Within LC-ωPBE-D3(BJ)/SMD//B3LYP-D4, the Si–C bond-breaking reaction of Si(OH)<sub>3</sub>-CH<sub>2</sub>CH<sub>2</sub>SiH<sub>3</sub> (a cluster modeling SiC or SiCO) with HF<sub>2</sub>⁻ in water (explicit solvation by 3 extra waters, 1 molar etchant, direct channel, not via an adduct) (remark: this method missed its lab check) is found to have a Gibbs energy change ΔG for forming the prereaction complex from the separated reactants at 25 °C of 13.7 kJ mol⁻¹, a Gibbs energy of the transition state relative to the separated reactants (Si-F forms, Si-C breaks and H transfer, 25 °C) of 166.4 kJ/mol and a ΔG(separated reactants → product complex) at 25 °C of -86.1 kJ mol⁻¹.
Within r2SCAN+rVV10, a single Li adatom on freestanding graphene with one C vacancy, lattice expanded 2% in both in-plane directions (as adsorbed) is found to have a net Bader charge of Li of 0.90 e, a Hirshfeld moment on Li of 0.09 Bohr magnetons, a spin moment of the whole cell (N↑ − N↓) of 3 Bohr magnetons and a nearest-neighbour Li–C distance of 2.09 Å.